Task: estimate the r2SCAN result for Hf substituting for Ti (site 1 of 2) in Ti (C2/m) (1 in 36).
Answer: electronic density of states near the Fermi level (within about 0.4 eV) 1.265 states/eV per atom

Q: What does r2SCAN give for substitutional Mn on the Cu site in Cu2ZnGeS3Te (Cm) (sublattice concentration 1/8)?
A: The unit-cell edge length a is 7.819 Å, the length of lattice vector b is 7.738 Å, the cell parameter along the c axis is 6.746 Å, the mean distance between the dopant and its 4 nearest neighbours is 2.471 Å and the volume change per atom is 2.144 %.